## hexagonal niobium disilicide (P6$_2$22, #180), isolated 1.13 nm thick (10-11) slab, 29 atomic planes, both surfaces truncated at the Si plane 0.67 Å above the next Si plane, current in the [1-210] direction at 300 K, site-projected within atomic spheres
DFT (r2SCAN) results
remark: partly reconstructed from the ideal cut
layer-resolved ballistic conductance fraction (layer 7 from the top, Nb plane): 6.7 %
layer-resolved ballistic conductance fraction (layer 8 from the top, Si plane): 0.5 %
layer-resolved ballistic conductance fraction (layer 9 from the top, Si plane): 0.6 %
layer-resolved ballistic conductance fraction (layer 10 from the top, Si plane): 0.7 %
layer-resolved ballistic conductance fraction (layer 11 from the top, Si plane): 0.6 %
layer-resolved ballistic conductance fraction (layer 12 from the top, Si plane): 0.5 %

## fourth transition state in the aqueous cleavage of the Ge-N bond of GeF3-NHGe(OH)3 (a cluster model of the oxidised surface of a nitride of Ge) by HCl, 3 further explicit waters, etchant at 1 mol/L, its parts already together, associative path; at this point: H transfer
ωB97M-V/SMD//B3LYP-D4 results
Wiberg bond order (WBO) of the germanium–nitrogen bond to the leaving group: 0.46
net atomic charge of the germanium centre from intrinsic atomic orbitals: 1.67 e
IAO partial charge of the leaving nitrogen atom: -0.87 e

## slab model of the orthorhombic Pca21 ZrO$_2$ (001) surface (free-standing, 6 cation layers), P ∥ c, 1×2 lateral cell, 2 OH⁻ on the positive end and 2 H⁺ on the negative end, 1 Zr replaced by Ta and 1 O replaced by N per 53 Å² cell, dopants in cation layer 1 counted from the negative face
r2SCAN on r2SCAN+rVV10 geometries results
remark: the same calculation in r2SCAN+rVV10 missed its lab check
Ta segregation energy relative to the central layer of the film, negative for favorable segregation: -1.060 eV per Ta

## amorphous In-Ga-Zn oxide (In:Ga:Zn = 2:1:3), O atom (bonded to 3 In and 1 Zn; 3.37 Å from the defect) at an O vacancy (charge +2; the missing O was bonded to 2 In and 1 Zn; nearest metals In at 2.3 Å, In at 2.5 Å, Zn at 2.8 Å, Ga at 2.9 Å and Ga at 3.0 Å)
HSE06 on r2SCAN geometries results
remark: such values missed their lab check; a learned potential made the glass
¹⁷O quadrupolar coupling constant C_Q: -3.33 MHz

## CaF2 (Fm-3m), Ti on Ca's site next to a vacancy of Ca, in the lowest form on its migration path
hybrid DFT (HSE06) results
remark: a rival form or path lies close; not checked against measurements
V$_{rel}$ (q = 0): 8.2 Å3

## bare AlN(11-20), neutral Be atom on Al's site, calculated in a cell of 1.07 square nanometers
r2SCAN+rVV10 results
remark: includes a rearrangement of the surface
mean length of the Be atom's bonds to the host (in the top atomic layer): 1.67 Å
mean length of the Be atom's bonds to the host (in the second atomic layer): 1.80 Å
mean length of the Be atom's bonds to the host (in the third atomic layer): 1.83 Å
mean length of the Be atom's bonds to the host (in the fourth atomic layer): 1.72 Å
mean length of the Be atom's bonds to the host (in the fifth atomic layer): 1.72 Å

## gaseous HfF(NH2), name: amidofluorohafnium
G0W0@ωB97X-D3(BJ)//ωB97X-D3(BJ) results
remark: not checked against measurements; the spin-orbit correction may lower a closed shell slightly too much
E$_B$ of occupied level 7 (numbered from the HOMO, degenerate levels grouped): 26.4 eV
E$_B$ of occupied level 8 (numbered from the HOMO, degenerate levels grouped): 35.0 eV

## orthorhombic titanium disilicide (Cmcm, #63), freestanding NW (wire axis ∥ [001], D = 1.23 nm), 30 atoms/cell, cell formula Ti$_{10}$Si$_{20}$, 300 K, I ∥ wire axis
PBEsol on rescaled r2SCAN geometries results
remark: not checked against measurements
conductance in the ballistic limit (Fermi energy shifted by -0.2 eV): 4.68 G₀
conductance in the ballistic limit (Fermi energy shifted by -0.1 eV): 4.39 G₀
conductance in the ballistic limit (Fermi energy shifted by +0.1 eV): 6.72 G₀
conductance in the ballistic limit (Fermi energy shifted by +0.2 eV): 6.72 G₀